DFT results

Si–Si cleavage through NH₃-assisted water attack on Si(SiH₃)F₂-SiH₃ (a molecular model of silicon) in aqueous solution (3 added explicit waters, c(etchant) = 1 mol/L, associative path instead of the lowest path located) was studied in ωB97M-V/C-PCM//B3LYP-D4 (remark: this method missed its lab check), where its Gibbs free energy barrier at 25 °C (largest rise from the reactants or any preceding minimum) equals 42.7 kJ/mol. neutral hydrolysis of the Si–C bond of the SiC or SiCO model cluster SiF₃-CH₂CH₂SiH₃ in water (extra explicit H2O: 3, medium: pure water, path: associative, not the lowest found) was studied in r²SCAN-D4/SMD//B3LYP-D4 (remark: this method missed its lab check), where its Gibbs free energy barrier at 25 °C (largest rise from the reactants or any preceding minimum) equals 128.9 kJ/mol. Within PBE0-D3(BJ)/SMD//B3LYP-D4, the aqueous cleavage of the Si-As bond of SiH2(OH)-AsH2 (a cluster model of arsenic-doped silicon) by water (3 additional explicit water molecules, pure water, direct pathway without an adduct) (remark: this method missed its lab check) is found to have a Gibbs free energy barrier at 25 °C (largest rise from the reactants or any preceding minimum) of 76.5 kJ/mol and a common logarithm of the transition-state theory (TST) rate per bond per second in pure water at 25 °C of -0.6. Within ωB97M-V/C-PCM//B3LYP-D4, neutral hydrolysis of the B-F bond of [B(OH)₂F-F]⁻ in water (3 further explicit waters, in pure water, dissociative path) (remark: this method missed its lab check) is found to have a Gibbs free energy barrier at 25 °C (largest rise from the reactants or any preceding minimum) of 52.7 kJ/mol and a common logarithm of the transition-state theory (TST) rate per bond per second in pure water at 25 °C of 3.6. the aqueous cleavage of the Ge-O bond of Ge(OH)3-OSi(OH)3 (a cluster model of SiGe's oxide) by water (3 further explicit waters, in pure water, an alternative to the lowest path found, associative path) was studied in ωB97M-V/SMD//B3LYP-D4 (remark: this method missed its lab check), where its Gibbs free energy barrier at 25 °C (largest rise from the reactants or any preceding minimum) equals 50.1 kJ/mol. Within DLPNO-CCSD(T)/CBS//B3LYP-D4 plus ωB97M-V/SMD solvation, HF-mediated Si–N bond cleavage in the SiF₃-N(SiH₃)₂ cluster model of SiN_x in water (with 3 extra explicit water molecules and 1 M etchant, via an associative route) (remark: this method missed its lab check; ωB97M-V's Si-N barriers are far below those from measured etch rates) is found to have a Gibbs free energy barrier at 25 °C (largest rise from the reactants or any preceding minimum) of 46.1 kJ/mol and a log10 of the pseudo-first-order Eyring rate constant per bond in s⁻¹ at 25 °C and 1 mol/L etchant of 4.7. Within ωB97M-V/SMD//B3LYP-D4, Zr–O bond cleavage in Zr(OH)₃-OZr(OH)₃ (ZrO₂ cluster model) by HO₂⁻ in aqueous solution with the anion's O–O bond left intact (with 3 more explicit water molecules and 1 mol dm⁻³ etchant, entering group attaches to the metal first, not the most favourable route found) (remark: this method missed its lab check; the metal has fewer neighbors than in many solids, so may react far more easily than its film; the metal may hold too few waters; ωB97M-V's barriers on metals are below measured ones; forms with a further bridge, which can be much lower, were left out) is found to have a Gibbs free energy barrier at 25 °C (largest rise from the reactants or any preceding minimum) of 51.6 kJ/mol. Within PBE0-D3(BJ)/SMD//B3LYP-D4, the breaking of the Si-C bond by H2O attack on Si(CH₃)₃-CH₃ (a molecular model of low-k organosilicate) in aqueous media (neat H₂O, 3 added explicit H₂O, direct route other than the lowest-lying one located, no intermediate adduct) (remark: this method missed its lab check) is found to have a Gibbs free energy barrier at 25 °C (largest rise from the reactants or any preceding minimum) of 233.3 kJ/mol. Within ωB97M-V/C-PCM//B3LYP-D4, aqueous-phase silicon–nitrogen bond hydrolysis assisted by H₃PO₄ in silicon nitride modeled as the Si(NH₂)₃-N(SiH₃)₂ cluster (3 added explicit waters, c(etchant) = 1 mol/L, associative path instead of the lowest path located) (remark: this method missed its lab check; ωB97M-V's Si-N barriers are far below those from measured etch rates) is found to have a Gibbs free energy barrier at 25 °C (largest rise from the reactants or any preceding minimum) of 101.2 kJ/mol. Si nitride Si-N bond cleavage by F⁻ (Si(NH₂)₂F-NH₂ cluster, water as solvent) (with 3 extra explicit water molecules and 1 M etchant, via an associative route) was studied in ωB97M-V/SMD//B3LYP-D4 (remark: this method missed its lab check; ωB97M-V's Si-N barriers are far below those from measured etch rates), where its Gibbs free energy barrier at 25 °C (largest rise from the reactants or any preceding minimum) equals 80.7 kJ/mol and its log10 of the pseudo-first-order Eyring rate constant per bond in s⁻¹ at 25 °C and 1 mol/L etchant equals -1.3. the aqueous InCl₂(H₂O)-AsH₂ + HCl reaction (In–As cleavage, InAs cluster model) (3 additional explicit water molecules, 1 M preassociated etchant, incoming ligand binds to the metal first) was studied in PBE0-D3(BJ)/SMD//B3LYP-D4 (remark: this method missed its lab check; the metal has fewer neighbors than in many solids, so may react far more easily than its film; the metal may hold too few waters; ωB97M-V's barriers on metals are below measured ones), where its Gibbs free energy barrier at 25 °C (largest rise from the reactants or any preceding minimum) equals 46.5 kJ/mol and its decadic logarithm of the Eyring–Polanyi rate per bond in s⁻¹ at 25 °C with the pre-formed etchant complex at 1 mol dm⁻³ equals 4.6. Within ωB97M-V/C-PCM//B3LYP-D4, the aqueous oxidation of the Si-Si bond of SiH-Si under the dimer of a nine-atom cage cut from Si(100) and capped with H (a cluster model of silicon) by HO2⁻ (1 M etchant, 3 extra explicit solvent waters, competing path to the lowest found, oxidation in multiple steps) (remark: this method missed its lab check) is found to have a Gibbs free energy barrier at 25 °C (largest rise from the reactants or any preceding minimum) of 42.0 kJ/mol. Within PBE0-D3(BJ)/SMD//B3LYP-D4, the aqueous cleavage of the Al-N bond of [Al(OH)3-NH2]⁻ (a cluster model of AlN in an alkali) by water (model with 3 extra explicit waters, bond hydrolysis in pure water) (remark: this method missed its lab check; the metal has fewer neighbors than in many solids, so may react far more easily than its film; the metal may hold too few waters; ωB97M-V's barriers on metals are below measured ones) is found to have a Gibbs free energy barrier at 25 °C (largest rise from the reactants or any preceding minimum) of 5.4 kJ/mol and a common logarithm of the transition-state theory (TST) rate per bond per second in pure water at 25 °C of 11.9. Within LC-ωPBE-D3(BJ)/SMD//B3LYP-D4, the Ge wet-etch step modeled by Ge-Ge cleavage of the GeH₂F-GeH₃ cluster with F⁻(aq) (3 added explicit waters, c(etchant) = 1 mol/L, associative path instead of the lowest path located) (remark: this method missed its lab check; rough, as a constrained structure stands in for a saddle; ωB97M-V's barriers for Ge and SiGe are far above those from measured etch rates) is found to have a Gibbs free energy barrier at 25 °C (largest rise from the reactants or any preceding minimum) of 152.3 kJ/mol. the cleavage by aqueous H₃PO₄ of the Zr–N bond in a Zr(OH)₃-NH₂ cluster modeling the oxidized surface of zirconium nitride (with 3 more explicit water molecules and 1 mol dm⁻³ etchant, entering group attaches to the metal first, not the most favourable route found) was studied in ωB97M-V/SMD//B3LYP-D4 (remark: this method missed its lab check; rough, as a constrained structure stands in for a saddle; the metal has fewer neighbors than in many solids, so may react far more easily than its film; the metal may hold too few waters; ωB97M-V's barriers on metals are below measured ones), where its Gibbs free energy barrier at 25 °C (largest rise from the reactants or any preceding minimum) equals 49.5 kJ/mol. the aqueous Al(OH)₂(H₂O)-SbH₂ + HF reaction (Al–Sb cleavage, AlSb cluster model) (plus 3 explicit H2O, etchant conc. 1 M, route beginning with attachment of the incoming group to the metal) was studied in r²SCAN-D4/SMD//B3LYP-D4 (remark: this method missed its lab check; the metal has fewer neighbors than in many solids, so may react far more easily than its film; the metal may hold too few waters; ωB97M-V's barriers on metals are below measured ones), where its Gibbs free energy barrier at 25 °C (largest rise from the reactants or any preceding minimum) equals 38.1 kJ/mol and its log10 of the pseudo-first-order Eyring rate constant per bond in s⁻¹ at 25 °C and 1 mol/L etchant equals 6.1. Within LC-ωPBE-D3(BJ)/SMD//B3LYP-D4, the aqueous GeH₂(OH)-SiH₃ + HF reaction (Ge–Si cleavage, SiGe cluster model) (3 more waters included explicitly, 1 mol dm⁻³ etchant, proceeds directly with no adduct) (remark: this method missed its lab check; ωB97M-V's barriers for Ge and SiGe are far above those from measured etch rates) is found to have a Gibbs free energy barrier at 25 °C (largest rise from the reactants or any preceding minimum) of 158.4 kJ/mol and a log10 of the pseudo-first-order Eyring rate constant per bond in s⁻¹ at 25 °C and 1 mol/L etchant of -15.0. the oxidation of the Si–Ge bond in Si(OSiH₃)(GeH₃)₂-GeH₃ (a cluster model of native-oxide-covered SiGe) by aqueous H₂O₂ (3 additional explicit water molecules, 1 M etchant, stepwise oxidation) was studied in ωB97M-V/SMD//B3LYP-D4 (remark: this method missed its lab check; ωB97M-V's barriers for Ge and SiGe are far above those from measured etch rates), where its Gibbs free energy barrier at 25 °C (largest rise from the reactants or any preceding minimum) equals 103.6 kJ/mol, its log10 of the pseudo-first-order Eyring rate constant per bond in s⁻¹ at 25 °C and 1 mol/L etchant equals -5.3 and its log k2 (Eyring, per bond, k2 in M⁻¹ s⁻¹, 25 °C, infinite dilution) equals -5.3. the Ge-O bond-breaking step for Ge (cluster model GeH(GeH₃)₂-OH) reacting with HCl in water (associative mechanism, 3 additional explicit waters, preformed etchant complex at 1 mol/L) was studied in ωB97M-V/SMD//B3LYP-D4 (remark: this method missed its lab check), where its Gibbs free energy barrier at 25 °C (largest rise from the reactants or any preceding minimum) equals 19.6 kJ/mol and its decadic logarithm of the Eyring–Polanyi rate per bond in s⁻¹ at 25 °C with the pre-formed etchant complex at 1 mol dm⁻³ equals 9.4. Within PBE0-D3(BJ)/SMD//B3LYP-D4, the aqueous cleavage of the Ti-N bond of Ti(NH2)3-NHTi(NH2)3 (a cluster model of a nitrogen-rich nitride of Ti) by OH⁻ (reactants plus 3 explicit H2O, etchant conc. 1 M, hydrolysis route) (remark: this method missed its lab check; the metal has fewer neighbors than in many solids, so may react far more easily than its film; the metal may hold too few waters; ωB97M-V's barriers on metals are below measured ones; forms with a further bridge, which can be much lower, were left out) is found to have a Gibbs free energy barrier at 25 °C (largest rise from the reactants or any preceding minimum) of 24.8 kJ/mol and a log10 of the pseudo-first-order Eyring rate constant per bond in s⁻¹ at 25 °C and 1 mol/L etchant of 8.4. Within r²SCAN-D4/SMD//B3LYP-D4, the aqueous cleavage of the Si-O bond of SiF2-O in the ring SiF2O(SiH2O)3 (a cluster model of SiO2) by F⁻ (3 added explicit waters, c(etchant) = 1 mol/L, associative path instead of the lowest path located) (remark: this method missed its lab check) is found to have a Gibbs free energy barrier at 25 °C (largest rise from the reactants or any preceding minimum) of 37.8 kJ/mol. Si-O cleavage by aqueous HF/HCl in a Si(OH)₂F-OSiH₃ cluster representing SiO₂ (associative mechanism, 3 additional explicit waters, preformed etchant complex at 1 mol/L) was studied in PBE0-D3(BJ)/SMD//B3LYP-D4 (remark: this method missed its lab check), where its Gibbs free energy barrier at 25 °C (largest rise from the reactants or any preceding minimum) equals 48.9 kJ/mol and its decadic logarithm of the Eyring–Polanyi rate per bond in s⁻¹ at 25 °C with the pre-formed etchant complex at 1 mol dm⁻³ equals 4.2. the aqueous oxidation of the Ge-Ge bond of Ge(GeH3)2(OH)-GeH3 (a cluster model of germanium) by peracetic acid (3 further explicit waters, etchant at 1 mol/L, one-step oxidation) was studied in ωB97M-V/SMD//B3LYP-D4 (remark: this method missed its lab check; B3LYP-D4 and ωB97M-V disagree, so the saddle may be misplaced; probably too high, as this functional overestimates saddles with a long O-O bond; ωB97M-V's barriers for Ge and SiGe are far above those from measured etch rates), where its Gibbs free energy barrier at 25 °C (largest rise from the reactants or any preceding minimum) equals 132.0 kJ/mol, its log10 of the pseudo-first-order Eyring rate constant per bond in s⁻¹ at 25 °C and 1 mol/L etchant equals -10.3 and its log k2 (Eyring, per bond, k2 in M⁻¹ s⁻¹, 25 °C, infinite dilution) equals -10.3. Within LC-ωPBE-D3(BJ)/SMD//B3LYP-D4, the H₃O⁺-promoted hydrolysis of the Si–N bond of the Si3N4 model cluster Si(NHSiH₃)(OH)₂-NHSiH₃ in water (with 3 extra explicit water molecules and 1 M etchant, via an associative route) (remark: this method missed its lab check; ωB97M-V's Si-N barriers are far below those from measured etch rates) is found to have a Gibbs free energy barrier at 25 °C (largest rise from the reactants or any preceding minimum) of 44.9 kJ/mol and a log10 of the pseudo-first-order Eyring rate constant per bond in s⁻¹ at 25 °C and 1 mol/L etchant of 4.9.